BiCaNa in #216 | PET-OMat-S (machine-learned potential) | longitudinal speed of sound in a polycrystal 3.170 km/s | transverse speed of sound in a polycrystal 1.824 km/s | elastic Debye temperature 183.1 K
AlGa2LaPt in #44 | DFT (PBEsol) | longitudinal speed of sound in a polycrystal 4.332 km/s | transverse speed of sound in a polycrystal 2.286 km/s | elastic Debye temperature 282.1 K
CaSb4Sr in #2 | DFT (PBEsol) | longitudinal speed of sound in a polycrystal 3.242 km/s | transverse speed of sound in a polycrystal 1.879 km/s | elastic Debye temperature 202.4 K
Ni2PdSc9 in #71 | DFT (PBEsol) | longitudinal speed of sound in a polycrystal 5.373 km/s | transverse speed of sound in a polycrystal 3.065 km/s | elastic Debye temperature 376.0 K
Al2As2GaInSb2 in #6 | DFT (PBEsol) | longitudinal speed of sound in a polycrystal 4.443 km/s | transverse speed of sound in a polycrystal 2.454 km/s | elastic Debye temperature 271.3 K
Co5Al in Cmmm | DFT (PBEsol) | longitudinal speed of sound in a polycrystal 6.330 km/s | transverse speed of sound in a polycrystal 3.303 km/s | elastic Debye temperature 498.6 K
Al3As5In3Sb in #8 | DFT (PBEsol) | longitudinal speed of sound in a polycrystal 4.402 km/s | transverse speed of sound in a polycrystal 2.424 km/s | elastic Debye temperature 268.6 K
Ga3In3La2Sc4 in #139 | DFT (PBEsol) | longitudinal speed of sound in a polycrystal 4.160 km/s | transverse speed of sound in a polycrystal 2.178 km/s | elastic Debye temperature 257.4 K
B4ScV in #71 | DFT (PBEsol) | longitudinal speed of sound in a polycrystal 11.35 km/s | transverse speed of sound in a polycrystal 7.469 km/s | elastic Debye temperature 1189 K
AlCGaNY6 in #216 | DFT (PBEsol) | longitudinal speed of sound in a polycrystal 6.048 km/s | transverse speed of sound in a polycrystal 3.736 km/s | elastic Debye temperature 440.2 K
Ag4S3Se5Si2Zn2 in #1 | r2SCAN meta-GGA | longitudinal speed of sound in a polycrystal 4.096 km/s | transverse speed of sound in a polycrystal 1.929 km/s | elastic Debye temperature 227.7 K
B4PAsSb2 in Amm2 | DFT (PBEsol) | longitudinal speed of sound in a polycrystal 7.037 km/s | transverse speed of sound in a polycrystal 4.433 km/s | elastic Debye temperature 587.6 K
Pt3Pd in Pm-3m | PET-OMat-S (machine-learned potential) | longitudinal speed of sound in a polycrystal 3.888 km/s | transverse speed of sound in a polycrystal 1.500 km/s | elastic Debye temperature 203.1 K
LiMgHgSb in F-43m | PET-OMat-S (machine-learned potential) | longitudinal speed of sound in a polycrystal 3.073 km/s | transverse speed of sound in a polycrystal 1.517 km/s | elastic Debye temperature 180.5 K
Ba2SnZn in #225 | SevenNet-0 (machine-learned potential) | longitudinal speed of sound in a polycrystal 2.298 km/s | transverse speed of sound in a polycrystal 1.063 km/s | elastic Debye temperature 106.8 K
Rb2HgTe in Fm-3m | PET-OMat-S+D3(BJ) (machine-learned potential) | longitudinal speed of sound in a polycrystal 2.248 km/s | transverse speed of sound in a polycrystal 1.299 km/s | elastic Debye temperature 126.9 K